Simulation summary

| Compound | Case | Method | Remark | Absolute Seebeck coefficient S(T = 900 K) at doping level N = 1e+18 cm⁻³ [μV K⁻¹] | Absolute Seebeck coefficient S(T = 900 K) at doping level N = 1e+19 cm⁻³ [μV K⁻¹] | Absolute Seebeck coefficient S(T = 900 K) at doping level N = 1e+20 cm⁻³ [μV K⁻¹] | Absolute Seebeck coefficient S(T = 900 K) at doping level N = 1e+21 cm⁻³ [μV K⁻¹] |
|---|---|---|---|---|---|---|---|
| triclinic Na<sub>4</sub>P<sub>4</sub>O<sub>12</sub>·4H<sub>2</sub>O | hole carriers | r2SCAN + spin-orbit coupling | The holes are so heavy that they may hop rather than move in bands, which the calculation assumes | 820 | 621 | 423 | 224 |